1. ilmenite zinc metastannate (0001), 14.0 Å thin film: HSE06@PBE electron affinity χ 4.5 eV
2. AlInP2 (space group No. 8), neutral F at an interstitial site, relative to the pure elements, supercell of 36 atoms: PET-MAD-S 1.6 (machine-learned potential) E_f -2.8 eV